At the rev-vdW-DF2 level, an ordered monolayer of the sulfonic acid C4H10O3S (R-SO3H → RSO3* + H*, R = butyl, H* on a surface anion) on bare monoclinic ZrO2(-111) (4.51 molecules per nm², 2 per cell) shows a number of gauche bonds in the tails of 0 per cell, a mean number of bonds to the surface of 1.5 per molecule and a mean bond length from the molecule's O to the surface's Zr of 2.20 Å.

According to rev-vdW-DF2, an ordered monolayer of the phosphonic acid C12H24F3O3P (R-PO(OH)2 → RPO3H* + ½ H2, R = 12,12,12-trifluorododecyl) on pristine (111) facet of Rh (areal density 3.22 nm⁻², 1-molecule supercell) has a number of gauche bonds in the tails of 0 per cell, a mean number of bonds to the surface of 2 per molecule and a mean bond length from the molecule's O to the surface's Rh of 2.12 Å.

According to rev-vdW-DF2, an ordered monolayer of the phosphonic acid C11H25O4P (R-PO(OH)2 → RPO3H* + ½ H2, R = 11-hydroxyundecyl) on bare Au(111) (3.92 molecules per nm², 2 per cell) (remark: without the herringbone reconstruction) has a number of gauche bonds in the tails of 0 per cell, a mean number of bonds to the surface of 2 per molecule and a mean bond length from the molecule's O to the surface's Au of 2.31 Å.

At the rev-vdW-DF2 level, an ordered monolayer of the carboxylic acid C7H5F9O2 (R-COOH → RCOO* + H*, R = 1H,1H,2H,2H-perfluorohexyl, H* on a surface anion) on bare wurtzite ZnO(10-10) (2.39 molecules per nm², 2 per cell) shows a number of gauche bonds in the tails of 0 per cell, a mean number of bonds to the surface of 2 per molecule and a mean bond length from the molecule's O to the surface's Zn of 2.01 Å.

At the rev-vdW-DF2 level, an ordered monolayer of the thiol C8H18S (R-SH → RS* + ½ H2, R = octyl) on pristine (10-10) facet of Ru (areal density 4.36 nm⁻², 1-molecule supercell) shows a number of gauche bonds in the tails of 0 per cell, a mean number of bonds to the surface of 2 per molecule and a mean bond length from the molecule's S to the surface's Ru of 2.34 Å.

At the rev-vdW-DF2 level, an ordered monolayer of the carboxylic acid C12H22O2 (R-COOH → RCOO* + H*, R = undec-10-enyl, H* on a surface anion) on clean rutile SnO2 (110) surface (areal density 2.33 nm⁻², 1-molecule supercell) (remark: sensitive to the slab's thickness) shows a number of gauche bonds in the tails of 0 per cell, a mean number of bonds to the surface of 2 per molecule and a mean bond length from the molecule's O to the surface's Sn of 2.17 Å.

At the rev-vdW-DF2 level, an ordered monolayer of the phosphonic acid C18H39O3P (R-PO(OH)2 → RPO3H* + H*, R = octadecyl, H* on a surface anion) on bare tetragonal SrTiO3(001), SrO-ended (areal density 3.3 nm⁻², 1-molecule supercell) (remark: protons moved, so the layer isn't quite the equation's product; includes a rearrangement of the surface) shows a number of gauche bonds in the tails of 0 per cell, a mean number of bonds to the surface of 5 per molecule and a mean bond length from the molecule's O to the surface's Sr of 2.66 Å.

According to rev-vdW-DF2, an ordered monolayer of the carboxylic acid C12H25NO2 (R-COOH → RCOO* + ½ H2, R = 11-aminoundecyl) on pristine (111) facet of Pt (areal density 5 nm⁻², 1-molecule supercell) has a number of gauche bonds in the tails of 0 per cell, a mean number of bonds to the surface of 2 per molecule and a mean bond length from the molecule's O to the surface's Pt of 2.12 Å.

According to rev-vdW-DF2, an ordered monolayer of the alcohol C18H38O (R-OH → RO* + ½ H2, R = octadecyl) on bare Al(111) (3.63 molecules per nm², 1 per cell) has a number of gauche bonds in the tails of 0 per cell, a mean number of bonds to the surface of 2 per molecule and a mean bond length from the molecule's O to the surface's Al of 1.94 Å.

According to rev-vdW-DF2, an ordered monolayer of the carboxylic acid C13H26O2 (R-COOH → RCOO* + H*, R = dodecyl, H* on a surface anion) on clean rutile TiO2 (110) surface (areal density 2.61 nm⁻², 1-molecule supercell) (remark: sensitive to the slab's thickness) has a number of gauche bonds in the tails of 0 per cell, a mean number of bonds to the surface of 2 per molecule and a mean bond length from the molecule's O to the surface's Ti of 2.07 Å.

At the rev-vdW-DF2 level, an ordered monolayer of the alkyne C10H18 (R-C≡CH → RCC* + ½ H2, R = octyl) on bare Ag(111) (4.63 molecules per nm², 1 per cell) shows a number of gauche bonds in the tails of 0 per cell, a mean number of bonds to the surface of 3 per molecule and a mean bond length from the molecule's C to the surface's Ag of 2.30 Å.

According to rev-vdW-DF2, an ordered monolayer of the amine C12H27N (R-NH2 → RNH2*, R = dodecyl) on bare RuO2(110) (5.1 molecules per nm², 2 per cell) (remark: r2SCAN+rVV10's magnetism here may be an artefact; not every molecule is bonded to the surface; without spin, though the layer may be magnetic) has a number of gauche bonds in the tails of 0 per cell, a mean number of bonds to the surface of 0.5 per molecule and a bond length from the molecule's N to the surface's Ru of 2.15 Å.

At the rev-vdW-DF2 level, an ordered monolayer of the thiol C18H38S (R-SH → RS* + ½ H2, R = octadecyl) on bare WC(0001), ending in W (areal density 4.55 nm⁻², 1-molecule supercell) shows a number of gauche bonds in the tails of 0 per cell, a mean number of bonds to the surface of 3 per molecule and a mean bond length from the molecule's S to the surface's W of 2.50 Å.

At the rev-vdW-DF2 level, an ordered monolayer of the amine C18H39N (R-NH2 → RNH2*, R = octadecyl) on pristine (0001) facet of Re (areal density 4.36 nm⁻², 2-molecule supercell) shows a number of gauche bonds in the tails of 0 per cell, a mean number of bonds to the surface of 1 per molecule and a mean bond length from the molecule's N to the surface's Re of 2.33 Å.

At the rev-vdW-DF2 level, an ordered monolayer of the amine C4H11N (R-NH2 → RNH2*, R = butyl) on bare Ni(111) (5.5 molecules per nm², 2 per cell) shows a number of gauche bonds in the tails of 0 per cell, a mean number of bonds to the surface of 1 per molecule and a mean bond length from the molecule's N to the surface's Ni of 2.06 Å.